{"formula": "iridium (111) surface with adsorbed O atoms", "xc": "r2SCAN (four layers)", "O adsorption energy at 1/4 ML [eV]": -1.76, "change in work function at 1/4 ML [eV]": 0.20}
{"formula": "In-on-Si substitution with 6 Ti and 1 Si neighbours in the film of the a-Ti0.50Si0.50-on-Si contact (site 13, sample 8)", "xc": "PET-MAD (a learned potential, unrelaxed)", "segregation energy from the bulk [eV]": 0.286}
{"formula": "C-on-Ge substitution with 1 Ni and 4 Ge neighbours in the film of the a-Ni0.50Ge0.50-on-Ge contact (site 2, sample 1)", "xc": "PET-MAD (a learned potential, unrelaxed)", "segregation energy from the bulk [eV]": 0.34}
{"formula": "O/Ru(0001) (30 L O2 at 200 K)", "xc": "kinetic Monte Carlo on PET-MAD (a learned potential)", "oxygen coverage [ML]": 0.90}
{"formula": "O–Si(IV)–O pathway for silicon migration at the interface between (001) silicon and SiO2 at a strain of +0.7% (model A, around site 31, 161° and 148° Si–O–Si angles)", "xc": "HSE06", "energy change in the hop [eV]": -0.893, "migration barrier [eV]": 0.919}
{"formula": "SiH2 + H3C–SnH3 insertion reaction", "xc": "r2SCAN (Psi4)", "insertion barrier [kJ/mol]": -8.31, "reaction energy [kJ/mol]": -284.21, "singlet-triplet gap of the attacker [kJ/mol]": 47.08}
{"formula": "Si-site Ga at the junction of amorphous Ti0.33(Si,Ge)0.67 with Si0.5Ge0.5 (sample no. 2, layer 2, site no. 1, local environment: 2 Ge, 2 Si)", "xc": "HSE06 with spin–orbit coupling", "segregation energy from the bulk [eV]": -0.135, "shift of the electron barrier [eV]": 0.323}
{"formula": "oxygen on Pb(111) at +2% strain", "xc": "the mean of r2SCAN and BEEF-vdW", "remark": "the structure didn't stay intact", "O adsorption energy at 1/4 ML [eV]": -1.41, "O adsorption energy from 1/4 to 1/2 ML [eV]": -1.48, "O adsorption energy from 1/2 to 1 ML [eV]": -1.51, "change in work function at 1/4 ML [eV]": 0.21, "energy of swapping the top two layers under oxygen [eV/atom]": 0.00}